First-principles data

hybrid DFT (HSE06) run on dangling bond of O3≡Si• type near the Si(001)/SiO2 interface, 3.1 Å into the amorphous SiO2 from interface 1, total charge 0, reaction: Si• + HCl → Si-Cl + H (remark: one path at one site in one model; not checked against measurements) finished: forward barrier height = 0.48 eV, activation energy for the reverse reaction, Ea,r = 0.81 eV, energy difference between final and initial states, E_f − Ei = -0.33 eV
DFT (r2SCAN) run on a Ge dangling bond (backed by two Ge and one O) near the interface of GeO2 on Ge(001), 0.9 Å into the Ge from interface 1, total charge -1, reaction: Ge-H → H in one of that atom's back bonds (remark: one path at one site in one model; a carrier stays in the bands, so the reacting atoms have another charge; not checked against measurements) finished: forward barrier height = 1.32 eV, activation energy for the reverse reaction, Ea,r = 0.58 eV, energy difference between final and initial states, E_f − Ei = 0.74 eV
hybrid DFT (HSE06) run on SiO2 on Si0.75Ge0.25(110) strained to Si, Si dangling bond (backed by three Si, a centre of the Pb family) near the interface, 0.7 Å into the Si0.75Ge0.25 from interface 2, total charge 0, reaction: Si-H + HF → Si-F + H2 (remark: one path at one site in one model; an end point may not be fully relaxed; the path dips below its start; not checked against measurements) finished: forward barrier height = 1.42 eV
RPBE run on unbroken Ga-O bond near the interface between amorphous SiO2 and β-Ga2O3(-201), 0.0 Å into the β-Ga2O3 from interface 1, total charge 0, reaction: Ga-O + HF → Ga-F + H-O (remark: one path at one site in one model; a route with other bond changes is lower; may include a change elsewhere in the stack; not checked against measurements) finished: forward barrier height = 0.89 eV, activation energy for the reverse reaction, Ea,r = 0.46 eV
RPBE run on Si₂Ge-back-bonded Ge dangling bond near the interface of SiO2 with strain-free Si0.5Ge0.5(001), 1.4 Å into the Si0.5Ge0.5 from interface 1, total charge 0, reaction: Ge-Cl + H2O → Ge-OH + HCl (remark: one path at one site in one model; an end point may not be fully relaxed; more than one step, with one saddle converged; not checked against measurements) finished: forward barrier height = 0.87 eV
LC-ωPBE run on V_O near the SiO2/Al0.25Ga0.75N interface on the polar faces of Al0.25Ga0.75N, 3.0 Å into the amorphous SiO2 from interface 1, the metal face, (0001), of Al0.25Ga0.75N against SiO2, total charge 0, reaction: Si-Si + a free H atom → Si• + H-Si, or a bridge of H (remark: one path at one site in one model; not checked against measurements) finished: forward barrier height = 0.23 eV, activation energy for the reverse reaction, Ea,r = 0.80 eV, energy difference between final and initial states, E_f − Ei = -0.57 eV
hybrid DFT (HSE06) run on threefold As with two Ga and one As neighbour, carrying a dangling bond, near the interface of Al₂O₃ on As-terminated GaAs(001), 1.2 Å into the GaAs from interface 1, the upper As-terminated (001) face of GaAs against Al2O3, total charge 0, reaction: As• + HF → As-F + H (remark: one path at one site in one model; the dangling bond's spin starts on another atom; the released atom ends up bonded, not free; an end point may not be fully relaxed; more than one step, with one saddle converged; the path dips below its start; not checked against measurements) finished: forward barrier height = 2.10 eV
LC-ωPBE run on Si dangling bond back-bonded to three Si atoms near the HfO2/Si(001) interface, 0.7 Å into the Si from interface 2, the lower (001) face of Si against HfO2, total charge 0, reaction: Si• + H2S → Si-SH + H (remark: one path at one site in one model; a route with other bond changes is lower; the released atom ends up bonded, not free; the reactants have a lower arrangement; not checked against measurements) finished: forward barrier height = 0.20 eV